crystal & space group & method & remark & formation enthalpy [eV per atom] \\
\hline
InGaNSb & Pm & DFT-PBE & doubtful: it includes the strain energy of another functional's geometry & 0.2 \\
VSi & Pnma & PET-OMAD-S (machine-learned potential) & - & -0.5 \\
KTl$_2$FeF$_6$ & Fm-3m & PBE+U & - & -2.5 \\
InBAs2 & P3m1 & MS2 & doubtful: it includes the strain energy of another functional's geometry & 0.3 \\
WCdMg$_2$O$_6$ & No. 44 & DFT-r2SCAN & - & -2.2 \\
GdLiAl$_3$ & I4mm & MACE-MPA-0 (machine-learned potential) & - & -0.3 \\
Si5C3Ge2 & Imm2 & PET-MAD-S 1.6 (machine-learned potential) & - & 0.5 \\
WGeSi & I4mm & SCAN & doubtful: it includes the strain energy of another functional's geometry & -0.1 \\
Be$_3$In & P-6m2 & PET-OMAD-S (machine-learned potential) & - & 0.6 \\
Mg$_2$Cd$_3$Co$_3$O$_8$ & Pm & DFT (LDA) & not the ground state; doubtful: it includes the strain energy of another functional's geometry & -1.4 \\
Tm$_3$Ni$_3$Pb$_4$ & I-43d & DFT-PBE & - & -0.3 \\
InAlN$_2$ & R3m & RPBE & - & -0.5 \\
Cd$_3$ZnSe$_4$ & P3m1 & WC & - & -0.6 \\
VNbO$_4$ & P-4m2 & DFT-PBE & doubtful: it includes the strain energy of another functional's geometry & -2.3 \\
SnAl$_2$HfO$_6$ & P4/mmm & DFT-PBE & - & -2.4 \\
AuO$_2$ & Fm-3m & PBE+D3(BJ) & doubtful & 0.5 \\